Simulation summary

Crystal	Symmetry	Case	Functional	Result	experimental value
orthorhombic lanthanum ruthenium indium silicide La₂Ru₆InSi₃	Pmm2	Lu on the La site (LuLa) (next to 2 In, 2 La, 12 Ru and 4 Si), 1 of 4 replaced	PBEsol	lattice constant a 3.678 Å; lattice constant b 5.552 Å; lattice constant c 10.03 Å; mean distance from the doped site to its 20 nearest neighbours 3.432 Å; change in volume per atom -1.601 %	-
rhombohedral magnesium	R-3m	-	PBEsol	lattice constant a 3.166 Å; lattice constant c 23.36 Å; density 1.791 g/cm³; mean distance to the nearest neighbour 3.166 Å; shortest distance between two atoms 3.166 Å	Mg (phase not stated): density = 1.74 g/cm³ (hexagonal)
MoSeTe	P-6m2	V substituting for Mo (next to 6 Se), 1 in 8	rev-vdW-DF2	lattice constant a 3.423 Å; lattice constant c 13.39 Å; mean distance from the doped site to its 6 nearest neighbours 2.516 Å; change in volume per atom -0.795 %	-
Pt2CdSn	P-6m2	-	PBE	lattice constant a 4.145 Å; lattice constant c 5.603 Å	-